Calculated properties

nitratine (NaNO$_3$), +1% uniaxial strain along [11-20], other dimensions held
functional: r²SCAN
electron effective mass: 2.50 mₑ

Mg2Pb2SSeTe2 [P4mm]
functional: rev-vdW-DF2
average volume per atom: 28 Å^3/atom

rock-salt RbH [Fm$\bar{3}$m]
functional: DFT-LDA
average ε$_∞$: 3.053
long-wavelength refractive index n$_∞$ averaged over polarisation directions: 1.747
refractive index difference n$_e$ − n$_o$: 0.000

Na2H3CO4F [P21/m], +2% biaxial strain in the (010) plane
functional: GGA-PBEsol
E(ε) − E(0): 2.255 meV per atom
direction-averaged in-plane stress σ$_{ip}$ (positive for tension): 1.999 GPa

CrTi$_6$C$_4$Al [P$\bar{6}$m2], +1% biaxial strain in the (0001) plane
functional: r²SCAN
average volume per atom: 13 Å^3/atom

Li$_2$BiNbO$_6$ [R3]
functional: PET-MAD-S 1.6 (machine-learned potential)
single-crystal elastic constant C44: 93.39 GPa
ν$_H$: 0.226
speed of sound (longitudinal, polycrystalline): 6.113 km/s
aggregate shear-wave velocity V$_S$: 3.639 km/s
θ$_D$ from elastic constants: 539.6 K

Ge$_4$SSe$_3$ [Pm], +1% uniaxial strain along [010], other dimensions held
functional: rev-vdW-DF2
E(ε) − E(0): 0.536 meV per atom
σ (uniaxial, tension positive): 0.865 GPa

MnFe$_2$PtNi$_{12}$ [R$\bar{3}$m]
functional: PET-OMat-S (machine-learned potential)
formation enthalpy: -0.1 eV per atom